First-principles data

[DD-RSH-CAM] rutile GeO2, Mo_i (remark: this charge state isn't settled): minimum Mo–O interatomic distance in charge state +6 = 1.75 Å, minimum Mo–O interatomic distance in charge state +5 = 1.73 Å, minimum Mo–O interatomic distance in charge state +4 = 1.82 Å, minimum Mo–O interatomic distance in charge state +2 = 1.93 Å